DFT results

Crystal; Space group; Case; Functional; Remark; Result
Zr(NMe2)4 adsorbed on a free sheet of graphene; -; coverage 0.77 per nm², intact; r2SCAN+rVV10; -; "closest-contact distance between adsorbate H and surface C atoms not bonded to each other 2.81 Å; largest Zr-N bond length change, adsorbed minus free molecule 0.016 Å"
amorphous multicomponent oxide with In, Ga and Zn cations in a mole ratio of 1:1:2; -; O atom (bonded to 3 In at 2.06 to 2.13 Å), defect-free quenched configuration #1; DFT (r2SCAN); "such values missed their lab check; a learned potential made the glass"; "NQCC C_Q for ¹⁷O 4.24 MHz; quadrupolar asymmetry 0.56"
the gas-phase dissociative ionization e⁻ + AuCl(C2H4) → AuCl + C2H4⁺ + 2 e⁻; -; -; PBE0-D3(BJ)//ωB97X-D3(BJ); not checked against measurements; thermochemical threshold Eth(0 K) 12.38 eV
gaseous MoO(OMe)2; -; name: dimethoxooxomolybdenum; PBE0-D3(BJ)//ωB97X-D3(BJ); a ground state's spin is unsure; triplet energy relative to the singlet (without ZPE) -0.10 eV
dissociation of adsorbed AlBr₂ into AlBr* and Br* on Al-terminated Al₃Ti(110); -; -; optB88-vdW//rev-vdW-DF2; the same calculation in rev-vdW-DF2 missed its lab check; Ea from the adsorbed reactant 0.32 eV
reaction of H₃PO₄ with Ga(OH)₂(H₂O)–AsH₂ (model compound for GaAs) that cleaves the Ga–As linkage in aqueous solution; -; no further explicit waters, etchant at 1 mol/L, a path on which the metal first binds the new group; ωB97M-V/C-PCM//B3LYP-D4; "this method missed its lab check; no saddle was found, so a constrained structure stands in for it; includes the metal's uptake of water; the metal may hold too few waters"; relative Gibbs energy of TS3 (Ga-As scission, 25 °C, separated reactants = 0) -0.9 kJ mol⁻¹
the reaction CH2CO* → CH2C* + O* on Ni(111); -; -; rev-vdW-DF2; this method missed its lab check; "Ea from the adsorbed reactant 1.03 eV; transition-state energy relative to the gas-phase reactant -0.38 eV"
amorphous In-Ga-Zn oxide (In:Ga:Zn = 1:1:4); -; Zn atom (bonded to 4 O at 1.89 to 2.02 Å), defect-free, quenched sample 4; LAK on r2SCAN geometries; "such values missed their lab check; a learned potential made the glass"; zinc-67 quadrupolar coupling C_Q -13.4 MHz
amorphous multicomponent oxide with In, Ga and Zn cations in a mole ratio of 2:2:1; -; O atom (bonded to 1 In, 1 Ga and 2 Zn at 1.89 to 2.24 Å), defect-free quenched configuration #3; r2SCAN with semicore states; "such values missed their lab check; a learned potential made the glass"; NQCC C_Q for ¹⁷O -2.63 MHz
Pd in place of one Ti atom 1.0 Å below the Si-terminated C54-TiSi2(111) surface; -; axes a < b < c; BEEF-vdW on rescaled rev-vdW-DF2 geometries; "the same calculation in rev-vdW-DF2 missed its lab check on pure metals; the clean surface is partly reconstructed"; "ΔE_sub (Pd from Pd(s), Ti to Ti(s)) 0.63 eV; segregation energy ΔE_seg referenced to a like site 4.7 Å beneath the surface (negative values favour this site) -1.07 eV"
silicon nitride wet-etch step in which aqueous HF with acetic acid breaks the Si-N bond of the model cluster Si(NHSiH₃)₂(OH)-NHSiH₃; -; associative mechanism, 3 additional explicit waters, preformed etchant complex at 1 mol/L; ωB97M-V/C-PCM//B3LYP-D4; "this method missed its lab check; the change with temperature is unreliable; ωB97M-V's Si-N barriers are far below those from measured etch rates"; log10(k_Eyring/s⁻¹) per bond at 80 °C with 1 mol/L pre-associated etchant 4.8
OH-covered monoclinic HfO₂(-111) (2.3 terminal OH nm⁻², 2.3 bridging OH nm⁻²); -; band of the O-H stretch of OH bonded to two Hf (one mode per cell) at the reacting site after the step O-H* + SiMe3(NMe2) → O-SiMe3* + HNMe2, cell area 1.3 nm²; DFT-PBEsol; "such values missed their lab check in r2SCAN+rVV10; the product may have lower forms"; vibrational frequency in the harmonic approximation 3632 cm^-1
tetragonal ordered Ge₀.₂₅Si₀.₇₅; P-4m2; Sb on the Ge site (Sb_Ge), ordered alloy, elemental reference states for all atomic chemical potentials; hybrid DFT (HSE06); not checked against measurements; "midgap formation energy 0.61 eV; preferred defect charge q with the electron chemical potential at mid-gap 1 e; E_form at the VBM (q = +1) 0.15 eV"
gas-phase reaction AlCl2(NHtBu) → AlCl2(NH2) + Me2C=CH2; -; -; transition-state theory on ωB97M(2)//PBE0-D3(BJ); not checked against measurements; "log10 of the high-pressure-limit rate constant in s⁻¹ at 200 °C -19.9; log10 of the high-pressure-limit rate constant in s⁻¹ at 300 °C -13.9; log10 of the high-pressure-limit rate constant in s⁻¹ at 400 °C -9.7"
gas-phase reaction AuMe(C2Me2) → AuMe + butyne; -; C2Me2: 2-butyne, butyne: 2-butyne; a collision-limit estimate on ωB97M-V//PBE0-D3(BJ); not checked against measurements; "upper limit of log10 k∞ (k∞ in s⁻¹) at 200 °C 3.8; upper limit of log10 k∞ (k∞ in s⁻¹) at 300 °C 6.1; upper limit of log10 k∞ (k∞ in s⁻¹) at 400 °C 7.6"
aqueous wet-etch step in which water breaks the Si-F bond of the post-halogen-etch silicon model cluster SiH₂(SiH₃)-F; -; in neat water with 3 additional explicit waters, associative route; ωB97M-V/SMD//B3LYP-D4; "this method missed its lab check; in ωB97M-V/SMD it lies below a neighboring minimum, so is no barrier from that side"; "ΔG(TS2, 2 H transfers) vs. separated reactants at 25 °C 62.1 kJ mol⁻¹; ΔG of TS3 vs. separated reactants (Si-F bond breaking, 2 H transfers, 25 °C) 64.5 kJ mol⁻¹"
hexagonal TaSi₂ (tantalum silicide); P6₄22; (10-12) surface, outer planes as cut: TaSi/Si/Si/Si at depths of 0.0/0.4/0.8/0.9 Å; r2SCAN+rVV10//rev-vdW-DF2; not checked against measurements; surface energy per unit area (at mid-range chemical potentials) 3.0 J m-2
aqueous [Sn(HO2)(OH)3(H2O)2]; -; "octahedral, singlet, ligand bound by 1 O, protonated at O; ligand, in any protonation state: peroxide"; B3LYP-D4/C-PCM with no outer waters; -; maximum harmonic frequency ω_max 3801 cm^-1
the reactant complex of the gas-phase protolysis ZrCl4 + N2H4 → Zr(NH2NH)Cl3 + HCl; -; singlet; ωB97X-D3(BJ); -; "Zr–Cl distance (bond broken in the reaction) 2.42 Å; Mayer bond index of the Zr-Cl bond that the reaction cleaves 0.90; H–N distance (bond broken in the reaction) 1.01 Å; Mayer bond index of the H-N bond that the reaction cleaves 0.94; r_Zr–N (bond formed during the reaction) 2.35 Å; Mayer bond order for the zirconium–nitrogen bond established in the course of the reaction 0.71"
Ru(EtCp)(dmpd) adsorbed on Ru(0001); -; dmpd: 2,4-dimethylpentadienyl; detailed balance with unit sticking on optB88-vdW//rev-vdW-DF2; "the same calculation in rev-vdW-DF2 missed its lab check on binding energies; an adsorbed state has a lower form, perhaps behind a barrier"; "log₁₀ of the desorption rate coefficient in s⁻¹ at 200 °C 1.3; log₁₀ of the desorption rate coefficient in s⁻¹ at 300 °C 4.0; log₁₀ of the desorption rate coefficient in s⁻¹ at 400 °C 6.0"
amorphous multicomponent oxide with In, Ga and Zn cations in a mole ratio of 4:1:1; -; "O atom (of a hydroxyl; neighbours In at 2.11 Å (which has 5 O), In at 2.15 Å (5 O); H at 0.990 Å; 0.99 Å from the defect) at interstitial H (charge +1; as a hydroxyl; nearest metals In at 2.6 Å, In at 2.6 Å, In at 2.7 Å, In at 3.2 Å and In at 3.5 Å)"; LAK with a full core hole on r2SCAN geometries; "such values missed their lab check; a learned potential made the glass; the structure isn't a minimum in HSE06"; "shift in the O K-edge absorption threshold with respect to the same atom without the defect 1.80 eV; defect-induced shift of the same atom's O K-edge absorption centroid 1.17 eV"
regular Al-Sn bond near the interface of amorphous Al2O3 on SnO(001); -; 0.7 Å into the SnO from interface 1, total charge 0, reaction: Al-Sn + H2 → Al-H + H-Sn; r2SCAN+rVV10; "one path at one site in one model; the reactants have a lower arrangement; not checked against measurements"; initial-state energy relative to the isolated neutral site and gas-phase H₂ -0.05 eV
BH₂F adsorbed on the Rh (211) facet; -; -; rev-vdW-DF2; some starts fell apart, so it may be short-lived; "change in zero-point energy upon adsorption -0.05 eV; net QTAIM charge on the adsorbate -0.01 e; change in work function due to adsorption of one adsorbate per 1.07 nm² 0.13 eV; harmonic ν_max of the adsorbate 1756 cm^-1"
B-doped layered hexagonal AlN (16.7% of cation sites, layers held flat); -; epitaxial constraint: wurtzite-phase (0001), biaxial strain -1%, single quasirandom configuration, Al₄₀B₈N₄₈; r2SCAN+rVV10; not checked against measurements; relative energy with respect to the wurtzite film 402.7 meV per formula unit